r2SCAN predicts that PdAu5Zn8 (I-4) has a reflectance at a wavelength of 450 nm of 81 %, a reflectance at a wavelength of 550 nm of 84 %, a reflectance at a wavelength of 633 nm of 85 % and a reflectance at a wavelength of 650 nm of 85 %.